Calculated properties

DD-RSH-CAM gives a native bismuth interstitial in CaBi2O4 in #12 (remark: further charges may be stable) a transition level above valence band (+3/-1) of 3.27 eV, a transition level below conduction band (+3/-1) of 0.53 eV, a transition level above valence band (-1/-2) of 3.29 eV, a transition level below conduction band (-1/-2) of 0.51 eV, a transition level above valence band (-2/-3) of 3.38 eV and a transition level below conduction band (-2/-3) of 0.41 eV.